DFT results

According to r2SCAN meta-GGA, the Ti-Pd-Al compound Ti₆Pd₅Al (Immm, orthorhombic) has a modulus of elasticity in shear of 51.6 GPa, a modulus of elasticity in tension of 139 GPa, a negative ratio of transverse to axial strain of 0.35, a crystallographic density Dx of 7.54 g/cc, a K of 154 GPa and a universal elastic anisotropy (AU) of 2.3.

At the r2SCAN+rVV10 level, CmAs (Fm3̄m, cubic) shows a reflectance at 450 nm of 34 %, a reflectance at 550 nm of 36 %, a reflectance at 633 nm of 36 % and a reflectance at 650 nm of 36 %.

According to r2SCAN meta-GGA, the Sc-Ir-Zn-Ga compound Sc₄Ir₂ZnGa (R3̄m, rhombohedral) has an unscreened Drude plasma energy of 4.14 eV, a lowest bulk plasmon energy of 13.75 eV, a Q_LSP (−ε′/ε″) at 633 nm of 0.08, an absorptance averaged over the solar spectrum in the opaque limit of 47 %, a visible light transmittance of a 10 nm film of 47 % and a spectral width of the hyperbolic regime of 0.00 eV.

At the r2SCAN meta-GGA level, the Y-Sc-Zn compound Y₃Sc₂Zn₃ (Immm, orthorhombic) shows a color coordinate L* of 76, a redness (a*) of -2, a yellowness (b*) of 3 and a C* (CIELAB color) of 4.

According to r2SCAN meta-GGA, the Ba-Pd-Zn compound BaPdZn₃ (Cmcm, orthorhombic) has a bulk modulus K of 52 GPa.

At the r2SCAN+U level, manganese gallium oxide (Mn₂Ga₄O₉) (C2/c, monoclinic) shows a maximum sphere-projected spin moment of 3.35 μ_B and a ΔE (lowest non-altermagnetic order minus lowest altermagnetic order) of -1.8 meV per magnetic atom.

At the r2SCAN meta-GGA level, Sr2Au12Zn5 (R-3m) shows a heat of formation of -0.38 eV per atom.

At the r2SCAN meta-GGA level, the Ca-Pt compound Ca₅Pt₃ (I4/mcm, tetragonal) shows a dNN(Pt–Pt) of 2.70 angstrom and a distance between the nearest calcium and platinum atoms of 2.93 angstrom.

At the r2SCAN meta-GGA level, δ-NbN shows a volume-normalised absorption cross-section of a small spherical particle in water over 400–700 nm of 15 μm²/μm³ and a volume-normalised absorption cross-section of a small spherical particle in water over 700–1350 nm of 0.65 μm²/μm³.

At the r2SCAN meta-GGA level, vanadium boride (VB) (I4₁/amd, tetragonal) shows a stiffness coefficient c11 of 589 GPa, a stiffness coefficient c12 of 157 GPa, a stiffness coefficient c13 of 110 GPa, a stiffness coefficient c33 of 669 GPa, a stiffness coefficient c44 of 225 GPa and a stiffness coefficient c66 of 296 GPa.

According to r2SCAN meta-GGA, Ag1 F8 Li2 Si1 (Cmmm, orthorhombic) has a distance between the nearest silicon and fluorine atoms of 1.68 angstrom, a distance between the nearest lithium and fluorine atoms of 2.00 angstrom and a distance between the nearest silver and fluorine atoms of 2.01 angstrom.

According to r2SCAN+rVV10, C₁₀H₁₂N₆O₂ (P2₁/c, monoclinic) has a bulk modulus K of 17 GPa.